Calculated properties

crystal	symmetry	case	method	remark	result
Sn5C4O	R-3m	-	DFT-PBEsol	without LO-TO splitting	highest optical phonon frequency at Γ 434 cm^-1
NiRu7	P-6m2, No. 187	-1.5% (10-10) biaxial strain	SCAN	-	DOS within ~0.2 eV of EF 1.036 states/eV per atom